DFT results

Q: What does r²SCAN give for TaAg₃S₄ in I-43m, no. 217?
A: The cell volume per atom is 19.8 A^3/atom.

Q: What does GGA-PBE give for Mo₂K₃F₉ in R3m, no. 160?
A: The cell volume per atom is 16.7 A^3/atom.

Q: What does GGA-PBE give for Y₄Ba₃O₉ in R3, no. 146?
A: The cell volume per atom is 17.3 A^3/atom.

Task: estimate the r²SCAN+rVV10 result for Rb4Cr6S7 in Amm2.
Answer: cell volume per atom 24.5 A^3/atom